Task: estimate the transition-state theory on HSE06-D3(BJ)//r2SCAN+rVV10 result for the reaction [C4H7O2]* + Ru(tmm)(CO)3 → [C4H7O2]Ru(tmm)(CO)2* + CO (Ru(tmm)(CO)3 = tricarbonyl(trimethylenemethane)ruthenium) at a full inhibitor layer of butanoic acid (bound by nPrCOOH + OH* → C4H7O2* + H2O; 3.4 per nm²), less one molecule per cell, on amorphous SiO2 film surface with an areal OH density of 4.1/nm² (1.45 nm² cell, gas at 10 Pa) (remark: not checked against measurements; an unconfirmed saddle; one patch of a glass that a learned potential made; the separated products may be too high; the slab has a lower form; with estimated vibrations).
Answer: log10 of the net turnover frequency in s⁻¹ at 150 °C, neglecting competing reactions -15.3, log10 of the net turnover frequency in s⁻¹ at 250 °C, neglecting competing reactions -12.7 and log10 of the net turnover frequency in s⁻¹ at 350 °C, neglecting competing reactions -10.9

Q: What does transition-state theory on rev-vdW-DF2//r2SCAN+rVV10 give for the reaction [S]* + HfCp2Cl2 → Cl* + [S]Hf(C5H5)2Cl* (HfCp2Cl2 = dichlorobis(cyclopentadienyl)hafnium) at a full inhibitor layer of butanethiol (bound by BuSH → C4H9* + S* + ½ H2; 2.7 per nm²) on bare W(110) (1.48 nm² cell, gas at 10 Pa) (remark: not checked against measurements; from a constrained structure, not a true saddle; the product can fall back, so it assumes a further step that takes 1 s; the separated products may be too high; with estimated vibrations)?
A: The log10 of the net turnover frequency in s⁻¹ at 150 °C, neglecting competing reactions is -17.5, the log10 of the net turnover frequency in s⁻¹ at 250 °C, neglecting competing reactions is -17.0 and the log10 of the net turnover frequency in s⁻¹ at 350 °C, neglecting competing reactions is -16.7.

Task: estimate the transition-state theory on rev-vdW-DF2//r2SCAN+rVV10 result for the reaction [C4H11O3Si]* + Mo(CO)6 → [C4H11O3Si]Mo(CO)5* + CO at a full inhibitor layer of butyltrihydroxysilane (bound by Si(nBu)(OH)3 + NH2* → SiC4H11O3* + NH3; 3.4 per nm²) on NH2/NH-terminated amorphous Si3N4 (4.3 NH2/nm², 4.3 NH/nm²) (1.16 nm² cell, gas at 10 Pa) (remark: not checked against measurements; from a constrained structure, not a true saddle; its edge-sharing tetrahedra may be unusually reactive; one patch of a glass that a learned potential made; the separated products may be too high; the slab has a lower form; with estimated vibrations).
Answer: log10 of the net turnover frequency in s⁻¹ at 150 °C, neglecting competing reactions -18.2, log10 of the net turnover frequency in s⁻¹ at 250 °C, neglecting competing reactions -14.8 and log10 of the net turnover frequency in s⁻¹ at 350 °C, neglecting competing reactions -12.4

Q: What does transition-state theory on rev-vdW-DF2//r2SCAN+rVV10 give for the reaction [C5H14NSi]* + Ta(NMe2)5 → NMe2* + [C5H14NSi]Ta(NMe2)4* (Ta(NMe2)5 = pentakis(dimethylamido)tantalum) at a full inhibitor layer of (dimethylamino)trimethylsilane (bound by SiMe3(NMe2) → SiC5H14N* + ½ H2; 1.9 per nm²), less one molecule per cell, on bare (0001) face of ruthenium (1.57 nm² cell, gas at 10 Pa) (remark: not checked against measurements; from a constrained structure, not a true saddle; the final products' energy is unknown; with estimated vibrations)?
A: The log10 of the net turnover frequency in s⁻¹ at 150 °C, neglecting competing reactions is -34.2, the log10 of the net turnover frequency in s⁻¹ at 250 °C, neglecting competing reactions is -28.9 and the log10 of the net turnover frequency in s⁻¹ at 350 °C, neglecting competing reactions is -25.4.

Task: estimate the transition-state theory on optB88-vdW//r2SCAN+rVV10 result for the reaction [I]* + HfCp(NMe2)3 → NMe2* + [I]Hf(C5H5)(NMe2)2 (HfCp(NMe2)3 = (cyclopentadienyl)tris(dimethylamido)hafnium) at a full inhibitor layer of iodoethane (bound by EtI → C2H5* + I*; 1.7 per nm²) on amorphous HfO2 film surface with an areal OH density of 6.7/nm² (1.19 nm² cell, gas at 10 Pa) (remark: not checked against measurements; from a constrained structure, not a true saddle; one patch of a glass that a learned potential made; other bonds change too; with estimated vibrations).
Answer: log10 of the net turnover frequency in s⁻¹ at 150 °C, neglecting competing reactions -8.0, log10 of the net turnover frequency in s⁻¹ at 250 °C, neglecting competing reactions -7.8 and log10 of the net turnover frequency in s⁻¹ at 350 °C, neglecting competing reactions -7.7

Task: estimate the transition-state theory on HSE06-D3(BJ)//r2SCAN+rVV10 result for the reaction O-H* + MoCl5 → O-MoCl4* + HCl at a full inhibitor layer of acetic acid (bound by AcOH + OH* → C2H3O2* + H2O; 5.4 per nm²) on amorphous Al2O3 film surface with an areal OH density of 7.2/nm² (1.11 nm² cell, gas at 10 Pa) (remark: not checked against measurements; a higher saddle may lie on the way; a product has no bond to the surface, and might desorb; a surface atom is drawn up, over an unknown barrier; an unconfirmed saddle; one patch of a glass that a learned potential made; other bonds change too; the reference layer relaxed to a lower form; the slab has a lower form; with estimated vibrations).
Answer: log10 of the net turnover frequency in s⁻¹ at 250 °C, neglecting competing reactions -18.4, log10 of the net turnover frequency in s⁻¹ at 400 °C, neglecting competing reactions -14.8 and log10 of the net turnover frequency in s⁻¹ at 550 °C, neglecting competing reactions -12.6